1. Zn4ScCa [Pmmm, no. 47]: r²SCAN energy width ΔE of the hyperbolic window 0.00 eV, absorptive part ε2 of the interband dielectric function averaged from 800 to 2500 nm 36